According to r2SCAN, a Ga atom (bonded to 4 O; 3.51 Å from the defect) at interstitial H (charge +1; as a hydroxyl; nearest metals Ga at 2.4 Å, Ga at 2.5 Å, Ga at 3.0 Å, Ga at 3.1 Å and Ga at 3.2 Å) in amorphous-phase Ga2O3 (remark: not checked against measurements; a learned potential made the glass; without the cell's charged background, about 0.2 eV higher per unit of positive charge; with the core hole its sign may differ) has an initial-state Ga 1s binding-energy shift (relative to its element's mean in the defect-free film) of -0.01 eV and an initial-state Ga 1s binding-energy shift (relative to the same atom without the defect) of 0.13 eV.
At the r2SCAN level, a Ga atom (bonded to 4 O; 3.69 Å from the defect) at an O vacancy (charge +2; the missing O was bonded to 1 Ga and 2 Zn; nearest metals Zn at 2.5 Å, Zn at 2.5 Å, Ga at 2.8 Å, Ga at 3.1 Å and Ga at 3.4 Å) in a-Ga-Zn-O (cation ratio Ga:Zn = 1:1) (remark: not checked against measurements; a learned potential made the glass; includes a lasting rearrangement of the glass; without the cell's charged background, about 0.2 eV higher per unit of positive charge; with the core hole its sign may differ) shows an initial-state Ga 1s binding-energy shift (relative to its element's mean in the defect-free film) of 0.31 eV and an initial-state Ga 1s binding-energy shift (relative to the same atom without the defect) of -0.12 eV.